formula, symmetry, case, functional, remark, result
In₄PAs₃, Pm, -, PET-OMAD-S (machine-learned potential), -, Debye characteristic temperature from elastic data 239.9 K
Ta₂VCN₂, Ama2, -, LDA, doubtful: it includes the strain energy of another functional's geometry, ΔHf -1.19 eV per atom
Pt₃Pb, Pm3̄m, on the lattice of Pt3Al, PBEsol, -, softest optical mode frequency at q = 0 (negative if unstable) 128.8 cm⁻¹
MgMnNi2C, P4/mmm, -, PBEsol+DMFT, not the ground state, largest long-lived d-shell local moment in the paramagnetic state 1.886 μ_B; instantaneous d-shell moment (maximum over sites) 2.486 μ_B; quasiparticle mass enhancement factor m*/mb 3.775
AlGaV₂O₈, C2/m, -, r²SCAN+D3(BJ)-ATM, -, static dielectric constant ε0 9.7
Sc4SnO2Se, P-6m2, -, PBEsol, -, ΔHf -2.05 eV per atom
Sc₂TiN₂, Immm, -, r2SCAN, -, ΔHf -1.66 eV per atom
RbIrS2, R3m, -, PET-OMAD-S (machine-learned potential), -, Hill-averaged shear modulus GH 40.07 GPa; aggregate Young's modulus Y (VRH) 102.0 GPa; elastic stiffness constant C11 156.2 GPa; elastic stiffness constant C12 57.60 GPa; elastic stiffness constant C13 39.41 GPa; elastic stiffness constant C33 104.9 GPa